DFT results

The reaction O-[C3H9Si]* + Hf(OtBu)4 → O-Hf(OtBu)3* + [C3H9Si]OtBu (Hf(OtBu)4 = tetrakis(tert-butoxo)hafnium) at a full inhibitor layer of (dimethylamino)trimethylsilane (bound by SiMe3(NMe2) + H* → SiC3H9* + C2H7N; 2.8 per nm²), less one molecule per cell, on amorphous SiO2 with 4.1 OH per nm² (1.45 nm² cell) was studied in r2SCAN+rVV10 (remark: not checked against measurements; one patch of a glass that a learned potential made; the slab has a lower form), where its ΔE‡ relative to the separated reactants equals 2.00 eV, its Ea from the adsorbed state equals 2.95 eV, its ΔEr for forming the adsorbed products from the non-interacting reactants equals 1.41 eV and its reaction energy from the separated reactants to the separated products equals -0.04 eV.